| Formula | Symmetry | Case | Functional | Remark | Result |
|---|---|---|---|---|---|
| RuO4 | C2/c | at a pressure of 3 GPa | rVV10 | - | calculated band gap 2.07 eV |
| Lu8Si5C | I-4 | - | PET-OMat-S (machine-learned potential) | without LO-TO splitting | highest phonon wavenumber at q = 0 (without LO–TO splitting) 388 1/cm |
| TlZnRhI6 | P312 | - | r2SCAN | - | volume 37.8 Å³ per atom |
| Ga2TeSe | P4mm | - | OFR2 | - | volume 23.1 Å³ per atom |